Calculated properties

Q: What does r²SCAN give for the strontium silver aluminum silicide SrAgAl2Si in Imm2?
A: The bare Drude plasma energy is 4.32 eV, the minimum unscreened plasma energy over polarizations is 2.99 eV, the lowest volume plasmon energy Ep is 13.49 eV, the interband absorption edge is 0.33 eV, the solar absorptance αs (opaque) is 48 % and the luminous transmittance of a 10 nm thick film is 24 %.

Q: What does r²SCAN give for intermetallic Zr2RuAl3 in R-3m?
A: The bare Drude plasma energy is 3.60 eV, the minimum unscreened plasma energy over polarizations is 3.25 eV, the lowest volume plasmon energy Ep is 17.52 eV, the −ε1/ε2 at 633 nm is 0.24, the solar absorptance αs (opaque) is 40 % and the luminous transmittance of a 10 nm thick film is 27 %.

Q: What does r²SCAN give for the yttrium magnesium cobalt carbide Y2MgCoC in P4/mmm?
A: The bare Drude plasma energy is 2.67 eV, the minimum unscreened plasma energy over polarizations is 2.53 eV, the lowest volume plasmon energy Ep is 13.91 eV, the −ε1/ε2 at 633 nm is 0.12, the solar absorptance αs (opaque) is 48 % and the luminous transmittance of a 10 nm thick film is 30 %.

Q: What does r²SCAN give for intermetallic Ca3ZnAl in Cmcm?
A: The bare Drude plasma energy is 3.89 eV, the minimum unscreened plasma energy over polarizations is 3.75 eV, the lowest volume plasmon energy Ep is 10.96 eV, the −ε1/ε2 at 633 nm is 1.0, the solar absorptance αs (opaque) is 34 % and the luminous transmittance of a 10 nm thick film is 47 %.

Q: What does r²SCAN give for the barium nickel copper nitride Ba2NiCuN in P4/mmm?
A: The bare Drude plasma energy is 3.39 eV, the minimum unscreened plasma energy over polarizations is 2.98 eV, the lowest volume plasmon energy Ep is 6.96 eV, the solar absorptance αs (opaque) is 52 %, the luminous transmittance of a 10 nm thick film is 44 % and the hyperbolic spectral bandwidth Δ(ħω) is 0.00 eV.

Task: estimate the r²SCAN result for intermetallic Ba3ScIn4 in P4/mmm.
Answer: bare Drude plasma energy 3.62 eV, minimum unscreened plasma energy over polarizations 2.42 eV, lowest volume plasmon energy Ep 10.10 eV, −ε1/ε2 at 633 nm 0.54, solar absorptance αs (opaque) 42 % and luminous transmittance of a 10 nm thick film 37 %

Q: What does r²SCAN give for intermetallic RhAu2Zn6 in C2/m?
A: The bare Drude plasma energy is 5.96 eV, the minimum unscreened plasma energy over polarizations is 5.26 eV, the lowest volume plasmon energy Ep is 12.70 eV, the −ε1/ε2 at 633 nm is 0.12, the solar absorptance αs (opaque) is 35 % and the luminous transmittance of a 10 nm thick film is 20 %.

Q: What does r²SCAN give for intermetallic YbRhAl in Pnma?
A: The bare Drude plasma energy is 3.23 eV, the minimum unscreened plasma energy over polarizations is 2.67 eV, the lowest volume plasmon energy Ep is 14.90 eV, the −ε1/ε2 at 633 nm is 0.23, the solar absorptance αs (opaque) is 38 % and the luminous transmittance of a 10 nm thick film is 25 %.

Task: estimate the r2SCAN+rVV10 result for La3SbI3 in I4132.
Answer: bare Drude plasma energy 1.56 eV, lowest volume plasmon energy Ep 9.80 eV, solar absorptance αs (opaque) 64 %, luminous transmittance of a 10 nm thick film 74 % and absorptive part ε2 of the interband dielectric function averaged from 800 to 2500 nm 17

Q: What does r²SCAN give for Ag2ZnGa2 in Cmc21?
A: The bare Drude plasma energy is 6.32 eV, the minimum unscreened plasma energy over polarizations is 5.76 eV, the lowest volume plasmon energy Ep is 12.34 eV, the −ε1/ε2 at 633 nm is 0.77, the solar absorptance αs (opaque) is 24 % and the luminous transmittance of a 10 nm thick film is 17 %.

Task: estimate the r²SCAN result for intermetallic Zr2AuAl2 in P4/mbm.
Answer: bare Drude plasma energy 2.46 eV, minimum unscreened plasma energy over polarizations 1.66 eV, lowest volume plasmon energy Ep 14.66 eV, solar absorptance αs (opaque) 48 %, luminous transmittance of a 10 nm thick film 20 % and hyperbolic spectral bandwidth Δ(ħω) 0.15 eV

Q: What does r²SCAN give for intermetallic Y6Pd2Al in Immm?
A: The bare Drude plasma energy is 1.58 eV, the minimum unscreened plasma energy over polarizations is 1.39 eV, the lowest volume plasmon energy Ep is 12.08 eV, the −ε1/ε2 at 633 nm is 0.20, the solar absorptance αs (opaque) is 42 % and the luminous transmittance of a 10 nm thick film is 28 %.

Task: estimate the r²SCAN result for Dy5Si3C in P63/mcm.
Answer: bare Drude plasma energy 1.97 eV, minimum unscreened plasma energy over polarizations 1.19 eV, lowest volume plasmon energy Ep 14.98 eV, solar absorptance αs (opaque) 53 %, luminous transmittance of a 10 nm thick film 28 % and hyperbolic spectral bandwidth Δ(ħω) 0.00 eV

Task: estimate the r²SCAN result for Ti10Si3Sb3 in P-62m.
Answer: bare Drude plasma energy 2.18 eV, minimum unscreened plasma energy over polarizations 1.45 eV, lowest volume plasmon energy Ep 18.18 eV, solar absorptance αs (opaque) 45 %, luminous transmittance of a 10 nm thick film 25 % and hyperbolic spectral bandwidth Δ(ħω) 0.00 eV

Task: estimate the r²SCAN result for the titanium tantalum niobium boride Ti2TaNb2B6 in Cmmm.
Answer: bare Drude plasma energy 3.67 eV, minimum unscreened plasma energy over polarizations 3.01 eV, lowest volume plasmon energy Ep 22.16 eV, solar absorptance αs (opaque) 45 %, luminous transmittance of a 10 nm thick film 26 % and hyperbolic spectral bandwidth Δ(ħω) 0.00 eV

Q: What does r²SCAN give for CaAu2Zn2Ga2 in R-3m?
A: The bare Drude plasma energy is 6.13 eV, the minimum unscreened plasma energy over polarizations is 4.64 eV, the lowest volume plasmon energy Ep is 12.75 eV, the −ε1/ε2 at 633 nm is 0.85, the solar absorptance αs (opaque) is 30 % and the luminous transmittance of a 10 nm thick film is 35 %.

Q: What does r²SCAN give for the copper zinc silicide Cu6Zn5Si in Cmmm?
A: The bare Drude plasma energy is 7.82 eV, the minimum unscreened plasma energy over polarizations is 7.23 eV, the lowest volume plasmon energy Ep is 14.24 eV, the −ε1/ε2 at 633 nm is 0.51, the solar absorptance αs (opaque) is 26 % and the luminous transmittance of a 10 nm thick film is 27 %.

Task: estimate the r2SCAN+rVV10 result for Y6Bi2AsTe3 in C2/m.
Answer: bare Drude plasma energy 2.73 eV, minimum unscreened plasma energy over polarizations 2.35 eV, lowest volume plasmon energy Ep 15.59 eV, solar absorptance αs (opaque) 61 %, luminous transmittance of a 10 nm thick film 50 % and hyperbolic spectral bandwidth Δ(ħω) 0.00 eV

Q: What does r²SCAN give for intermetallic Sc3Rh2Ir in P-3m1?
A: The bare Drude plasma energy is 4.07 eV, the lowest volume plasmon energy Ep is 11.21 eV, the −ε1/ε2 at 633 nm is 0.73, the solar absorptance αs (opaque) is 39 %, the luminous transmittance of a 10 nm thick film is 46 % and the hyperbolic spectral bandwidth Δ(ħω) is 0.00 eV.

Q: What does r²SCAN give for intermetallic La2Cu5Ga in Cmcm?
A: The bare Drude plasma energy is 3.27 eV, the minimum unscreened plasma energy over polarizations is 2.50 eV, the lowest volume plasmon energy Ep is 12.33 eV, the −ε1/ε2 at 633 nm is 0.61, the solar absorptance αs (opaque) is 35 % and the luminous transmittance of a 10 nm thick film is 33 %.

Q: What does r²SCAN give for La3RhAl3Ge2 in P-62m?
A: The bare Drude plasma energy is 2.45 eV, the minimum unscreened plasma energy over polarizations is 2.21 eV, the lowest volume plasmon energy Ep is 13.97 eV, the solar absorptance αs (opaque) is 49 %, the luminous transmittance of a 10 nm thick film is 19 % and the hyperbolic spectral bandwidth Δ(ħω) is 0.00 eV.

Q: What does r²SCAN give for intermetallic Zr3Ga4 in Cmcm?
A: The bare Drude plasma energy is 3.28 eV, the minimum unscreened plasma energy over polarizations is 3.19 eV, the lowest volume plasmon energy Ep is 15.77 eV, the solar absorptance αs (opaque) is 49 %, the luminous transmittance of a 10 nm thick film is 26 % and the hyperbolic spectral bandwidth Δ(ħω) is 0.00 eV.

Task: estimate the r²SCAN result for intermetallic La2Cu3Ga in Imm2.
Answer: bare Drude plasma energy 3.27 eV, minimum unscreened plasma energy over polarizations 2.95 eV, lowest volume plasmon energy Ep 11.66 eV, −ε1/ε2 at 633 nm 0.55, solar absorptance αs (opaque) 36 % and luminous transmittance of a 10 nm thick film 34 %

Q: What does r²SCAN give for intermetallic Mg5Rh6In in Immm?
A: The bare Drude plasma energy is 6.23 eV, the lowest volume plasmon energy Ep is 15.20 eV, the −ε1/ε2 at 633 nm is 0.34, the solar absorptance αs (opaque) is 34 %, the luminous transmittance of a 10 nm thick film is 33 % and the hyperbolic spectral bandwidth Δ(ħω) is 0.00 eV.